First-principles data

Crystal, Space group, System, Method, Result, measured
C₄H₄Cl₂HgN₂O, P2₁/c, under an applied pressure of 4.5 GPa, HSE06+D3, calculated direct band gap 4.171 eV; hole effective mass mh* harmonically averaged over directions 4.742 m_e, -
tetragonal rutile SnO₂, -, -, PBEsol, calculated direct band gap 0.918 eV, band gap 3.6 eV (bulk)
CdZn₅Se₄Te₂, P31m, (0001)-plane biaxial strain: -0.8%, PBEsol0, calculated direct band gap 2.347 eV, -
C₈H₆N₂O₂Se₄, P1̄, (100)-plane biaxial strain: +0.8%, rev-vdW-DF2, calculated direct band gap 0.727 eV, -
K₄Ag₃AuZr₂S₈, C2, -, PBE0-1/3, calculated direct band gap 3.890 eV, -
ordered Mg₀.₂Cd₀.₈S₀.₆Te₀.₁Se₀.₃, Pm, -, TASK, calculated direct band gap 2.207 eV, -
Zn₆STe₅, P3m1, (101̄0)-plane biaxial strain: -3%, GW (G₀W₀@PBEsol), calculated direct band gap 1.255 eV, -
ordered Mg₀.₅Hg₀.₅S₀.₂₅Se₀.₇₅, R3m, -, B1WC, calculated direct band gap 0.901 eV, -
Cu₂AlBO₄, I4̄, -, HSE06, calculated direct band gap 2.303 eV, -
Ag₂BiScSe₄, Amm2, -, HSE06, calculated direct band gap 1.502 eV; median optical transition energy 4.200 eV, -
Na4BaAs2, R-3m, -, HSE06, calculated direct band gap 1.232 eV, -
PbGeSO₆, P312, -, AM05, calculated direct band gap 3.299 eV, -
InAl₅As₅Sb, Cm, +0.8% [010] uniaxial strain, HSE06, calculated direct band gap 1.744 eV; E_strain 0.492 meV atom⁻¹; uniaxial stress (tension positive) 0.815 GPa, -
Ag₂HgSiS₃Te, Cm, (010)-plane biaxial strain: +2%, HSE06, "calculated direct band gap 1.284 eV; E_strain 4.954 meV atom⁻¹; average in-plane normal stress (+ tensile, − compressive) 1.679 GPa", -
AlO, Imm2, -, HSE12s, calculated direct band gap 3.275 eV; hole effective mass mh* harmonically averaged over directions 1.291 m_e, -
ordered In₀.₂Al₀.₈As₀.₂Sb₀.₈, Imm2, same cell size and shape as GaAl₄AsSb₄, B3LYP, calculated direct band gap 2.158 eV, -